- CoSi (P213), F migration by the interstitial mechanism: r2SCAN+rVV10 + harmonic transition-state theory on rescaled r2SCAN geometries and vibrations (remark: not checked against measurements; most of the impurity would be trapped at vacancies, so a measured diffusivity would be lower) log₁₀ D (D in m²/s) at 100 °C -14.8, log₁₀ D (D in m²/s) at 400 °C -11.0, log₁₀ D (D in m²/s) at 800 °C -9.2, diffusion E_a (local Arrhenius slope, 400 °C) 0.64 eV, log10 of the diffusion pre-exponential factor D_0 (m²/s) at 400 °C -6.2
- Al3Ti (I4/mmm), diffusion of interstitial chlorine, transport along [001], the axis of lowest mobility: RPBE + harmonic transition-state theory on rescaled r2SCAN geometries and vibrations (remark: not checked against measurements; most of the impurity would be trapped at vacancies, so a measured diffusivity would be lower) log₁₀ D (D in m²/s) at 100 °C -12.8, log₁₀ D (D in m²/s) at 400 °C -9.7, log₁₀ D (D in m²/s) at 800 °C -8.3, diffusion E_a (local Arrhenius slope, 400 °C) 0.50 eV, log10 of the diffusion pre-exponential factor D_0 (m²/s) at 400 °C -5.9
- single B atom inserted into amorphous Ta2N, average over simulation cells, without tunneling correction: RPBE + harmonic transition-state theory on rescaled r2SCAN geometries and vibrations (remark: not checked against measurements; an unconverged hop may be higher; for H in metallic glasses such barriers are mostly above the measured ones; a learned potential made the glass; may be off by several orders of magnitude) log₁₀(D/m² s⁻¹) at 25 °C -56.2, log₁₀(D/m² s⁻¹) at 100 °C -46.3, log₁₀(D/m² s⁻¹) at 400 °C -28.5
- single F atom inserted into amorphous Ti35Si22N43, average over simulation cells, without tunneling correction: RPBE + harmonic transition-state theory on rescaled r2SCAN geometries and vibrations (remark: not checked against measurements; the glass itself settled at a site, which makes this unsure; for H in metallic glasses such barriers are mostly above the measured ones; a learned potential made the glass; may be off by several orders of magnitude) log₁₀(D/m² s⁻¹) at 25 °C -47.1, log₁₀(D/m² s⁻¹) at 100 °C -39.0, log₁₀(D/m² s⁻¹) at 400 °C -24.6
- an extra H atom in amorphous Pd80Si20, mean over cells, no tunneling: RPBE + harmonic transition-state theory on rescaled r2SCAN geometries and vibrations (remark: the same calculation in r2SCAN missed its lab check on diffusion barriers; for H in metallic glasses such barriers are mostly above the measured ones; a learned potential made the glass; may be off by several orders of magnitude) log₁₀(D/m² s⁻¹) at 25 °C -12.7, log₁₀(D/m² s⁻¹) at 100 °C -11.5, log₁₀(D/m² s⁻¹) at 400 °C -9.4
- TiSi2 (Fddd), diffusion of interstitial carbon, a < b < c setting, in the [100] direction, where diffusion is fastest: r2SCAN+rVV10 + harmonic transition-state theory on rescaled r2SCAN geometries and vibrations (remark: not checked against measurements; the barrier for three-dimensional diffusion is at rougher settings) log₁₀ D (D in m²/s) at 100 °C -20.5, log₁₀ D (D in m²/s) at 400 °C -14.3, log₁₀ D (D in m²/s) at 800 °C -11.4, diffusion E_a (local Arrhenius slope, 400 °C) 1.03 eV, log10 of the diffusion pre-exponential factor D_0 (m²/s) at 400 °C -6.5
- Ti2N (P42/mnm), C migration by the interstitial mechanism, at rest C takes a site of N and pushes that atom out, in the slowest direction, within the (001) plane: r2SCAN + harmonic transition-state theory (remark: not checked against measurements; the lowest interstitial has a host atom off its site, which may take a high barrier to reach; in the undisturbed crystal it would dissolve less, bind to vacancies much more strongly and perhaps move faster; reaching this path from the most stable site may cost more) log₁₀ D (D in m²/s) at 100 °C -46.3, log₁₀ D (D in m²/s) at 400 °C -29.1, log₁₀ D (D in m²/s) at 800 °C -21.1, diffusion E_a (local Arrhenius slope, 400 °C) 2.85 eV, log10 of the diffusion pre-exponential factor D_0 (m²/s) at 400 °C -7.7
- TaN (P-6m2), F migration by the interstitial mechanism, in the fastest direction, along [001]: RPBE + harmonic transition-state theory on rescaled r2SCAN geometries and vibrations (remark: not checked against measurements; a lower path may have been missed) log₁₀ D (D in m²/s) at 100 °C -50.9, log₁₀ D (D in m²/s) at 400 °C -30.9, log₁₀ D (D in m²/s) at 800 °C -21.6, diffusion E_a (local Arrhenius slope, 400 °C) 3.33 eV, log10 of the diffusion pre-exponential factor D_0 (m²/s) at 400 °C -5.9
- single N atom inserted into amorphous W2N, average over simulation cells, without tunneling correction: PBEsol + harmonic transition-state theory on rescaled r2SCAN geometries and vibrations (remark: not checked against measurements; the glass itself settled at a site, which makes this unsure; the glass itself settled at a saddle, which makes this unsure; leaves out a cell with no converged saddle; exchange with the host's own atoms wasn't searched, and may be easier; for H in metallic glasses such barriers are mostly above the measured ones; a learned potential made the glass; may be off by several orders of magnitude) log₁₀(D/m² s⁻¹) at 25 °C -50.3, log₁₀(D/m² s⁻¹) at 100 °C -41.5, log₁₀(D/m² s⁻¹) at 400 °C -25.9
- AlTa2C (P63/mmc), diffusion of interstitial hydrogen, along [001], the slowest diffusion direction, tunneling neglected: r2SCAN + harmonic transition-state theory (remark: not checked against measurements) log₁₀ D (D in m²/s) at 100 °C -41.5, log₁₀ D (D in m²/s) at 400 °C -25.2, log₁₀ D (D in m²/s) at 800 °C -17.7, diffusion E_a (local Arrhenius slope, 400 °C) 2.69 eV, log10 of the diffusion pre-exponential factor D_0 (m²/s) at 400 °C -5.1
- an extra C atom in amorphous Ti42Si8N50, mean over cells, no tunneling: r2SCAN + harmonic transition-state theory (remark: not checked against measurements; the glass itself settled at a saddle, which makes this unsure; a site's energy may be too low, if the glass itself settled; for H in metallic glasses such barriers are mostly above the measured ones; a learned potential made the glass; may be off by several orders of magnitude) log₁₀(D/m² s⁻¹) at 25 °C -64.2, log₁₀(D/m² s⁻¹) at 100 °C -52.6, log₁₀(D/m² s⁻¹) at 400 °C -32.1
- Al2Cu (I4/mcm), diffusion of interstitial phosphorus, fastest direction: [001]: RPBE + harmonic transition-state theory on rescaled r2SCAN geometries and vibrations (remark: not checked against measurements; most of the impurity would be trapped at vacancies, so a measured diffusivity would be lower) log₁₀ D (D in m²/s) at 100 °C -11.4, log₁₀ D (D in m²/s) at 400 °C -9.3, log₁₀ D (D in m²/s) at 800 °C -8.4, diffusion E_a (local Arrhenius slope, 400 °C) 0.34 eV, log10 of the diffusion pre-exponential factor D_0 (m²/s) at 400 °C -6.8
- Co (P63/mmc), diffusion of interstitial nitrogen, ferromagnetic, in the fastest direction, within the (001) plane: r2SCAN + harmonic transition-state theory on rescaled RPBE geometries and vibrations (remark: the same calculation in RPBE missed its lab check on diffusivities; this functional tends to overestimate metals' moments) log₁₀ D (D in m²/s) at 100 °C -24.6, log₁₀ D (D in m²/s) at 400 °C -16.4, log₁₀ D (D in m²/s) at 800 °C -12.6, diffusion E_a (local Arrhenius slope, 400 °C) 1.36 eV, log10 of the diffusion pre-exponential factor D_0 (m²/s) at 400 °C -6.2
- Ir (Fm-3m), F migration by the interstitial mechanism: r2SCAN + harmonic transition-state theory (remark: not checked against measurements; most of the impurity would be trapped at vacancies, so a measured diffusivity would be lower) log₁₀ D (D in m²/s) at 100 °C -27.3, log₁₀ D (D in m²/s) at 400 °C -17.8, log₁₀ D (D in m²/s) at 800 °C -13.4, diffusion E_a (local Arrhenius slope, 400 °C) 1.58 eV, log10 of the diffusion pre-exponential factor D_0 (m²/s) at 400 °C -6.0
- AlRh (Pm-3m), diffusion of interstitial nitrogen: RPBE + harmonic transition-state theory on rescaled r2SCAN geometries and vibrations (remark: not checked against measurements; most of the impurity would be trapped at vacancies, so a measured diffusivity would be lower) log₁₀ D (D in m²/s) at 100 °C -8.5, log₁₀ D (D in m²/s) at 400 °C -7.8, log₁₀ D (D in m²/s) at 800 °C -7.5, diffusion E_a (local Arrhenius slope, 400 °C) 0.11 eV, log10 of the diffusion pre-exponential factor D_0 (m²/s) at 400 °C -7.0
- TiSi (Pnma), F migration by the interstitial mechanism, in the fastest direction, along [010]: r2SCAN+rVV10 + harmonic transition-state theory on rescaled r2SCAN geometries and vibrations (remark: not checked against measurements; most of the impurity would be trapped at vacancies, so a measured diffusivity would be lower) log₁₀ D (D in m²/s) at 100 °C -17.5, log₁₀ D (D in m²/s) at 400 °C -12.5, log₁₀ D (D in m²/s) at 800 °C -10.2, diffusion E_a (local Arrhenius slope, 400 °C) 0.83 eV, log10 of the diffusion pre-exponential factor D_0 (m²/s) at 400 °C -6.3
- single O atom inserted into amorphous Ti35Al15N50, average over simulation cells, without tunneling correction: RPBE + harmonic transition-state theory on rescaled r2SCAN geometries and vibrations (remark: not checked against measurements; the glass itself settled at a saddle, which makes this unsure; a most stable site has a host atom moved to another place, and a lower one may have been missed; leaves out a cell with no converged saddle; for H in metallic glasses such barriers are mostly above the measured ones; a learned potential made the glass; may be off by several orders of magnitude) log₁₀(D/m² s⁻¹) at 25 °C -55.5, log₁₀(D/m² s⁻¹) at 100 °C -45.6, log₁₀(D/m² s⁻¹) at 400 °C -28.2
- ZrN (Fm-3m), diffusion of interstitial carbon, stable configuration: substitutional C on the N sublattice plus the ejected N atom: RPBE + harmonic transition-state theory on rescaled r2SCAN geometries and vibrations (remark: not checked against measurements; most of the impurity would be trapped at vacancies, so a measured diffusivity would be lower) log₁₀ D (D in m²/s) at 100 °C -34.7, log₁₀ D (D in m²/s) at 400 °C -22.3, log₁₀ D (D in m²/s) at 800 °C -16.5, diffusion E_a (local Arrhenius slope, 400 °C) 2.06 eV, log10 of the diffusion pre-exponential factor D_0 (m²/s) at 400 °C -6.8
- Rh (Fm-3m), diffusion of interstitial oxygen: r2SCAN + harmonic transition-state theory (remark: this method missed its lab check on diffusivities) log₁₀ D (D in m²/s) at 100 °C -26.8, log₁₀ D (D in m²/s) at 400 °C -17.7, log₁₀ D (D in m²/s) at 800 °C -13.4, diffusion E_a (local Arrhenius slope, 400 °C) 1.53 eV, log10 of the diffusion pre-exponential factor D_0 (m²/s) at 400 °C -6.2
- an extra O atom in amorphous Ru50Ta50, mean over cells, no tunneling: PBEsol + harmonic transition-state theory on rescaled r2SCAN geometries and vibrations (remark: not checked against measurements; for H in metallic glasses such barriers are mostly above the measured ones; a learned potential made the glass; may be off by several orders of magnitude) log₁₀(D/m² s⁻¹) at 25 °C -34.0, log₁₀(D/m² s⁻¹) at 100 °C -28.5, log₁₀(D/m² s⁻¹) at 400 °C -18.7
- AlOs (Pm-3m), diffusion of interstitial chlorine: r2SCAN+rVV10 + harmonic transition-state theory on rescaled r2SCAN geometries and vibrations (remark: not checked against measurements; the small cell strains the saddle, raising its energy; the barrier differs much at the rougher settings that chose the path; most of the impurity would be trapped at vacancies, so a measured diffusivity would be lower) log₁₀ D (D in m²/s) at 100 °C -20.9, log₁₀ D (D in m²/s) at 400 °C -14.4, log₁₀ D (D in m²/s) at 800 °C -11.4, diffusion E_a (local Arrhenius slope, 400 °C) 1.08 eV, log10 of the diffusion pre-exponential factor D_0 (m²/s) at 400 °C -6.4
- W2C (P-31m), H migration by the interstitial mechanism, no tunneling, in the fastest direction, within the (001) plane: PBEsol + harmonic transition-state theory on rescaled r2SCAN geometries and vibrations (remark: not checked against measurements; most of the impurity would be trapped at vacancies, so a measured diffusivity would be lower; reaching this path from the most stable site may cost more) log₁₀ D (D in m²/s) at 100 °C -13.7, log₁₀ D (D in m²/s) at 400 °C -10.7, log₁₀ D (D in m²/s) at 800 °C -9.3, diffusion E_a (local Arrhenius slope, 400 °C) 0.49 eV, log10 of the diffusion pre-exponential factor D_0 (m²/s) at 400 °C -7.0
- an extra F atom in amorphous WN, mean over cells, no tunneling: r2SCAN + harmonic transition-state theory (remark: not checked against measurements; a cell of the glass isn't fully settled; for H in metallic glasses such barriers are mostly above the measured ones; a learned potential made the glass; may be off by several orders of magnitude) log₁₀(D/m² s⁻¹) at 25 °C -53.3, log₁₀(D/m² s⁻¹) at 100 °C -44.0, log₁₀(D/m² s⁻¹) at 400 °C -27.4
- Mo (Im-3m), diffusion of interstitial nitrogen: RPBE + harmonic transition-state theory on rescaled r2SCAN geometries and vibrations (remark: the same calculation in r2SCAN missed its lab check on diffusivities) log₁₀ D (D in m²/s) at 100 °C -16.9, log₁₀ D (D in m²/s) at 400 °C -12.5, log₁₀ D (D in m²/s) at 800 °C -10.4, diffusion E_a (local Arrhenius slope, 400 °C) 0.74 eV, log10 of the diffusion pre-exponential factor D_0 (m²/s) at 400 °C -6.9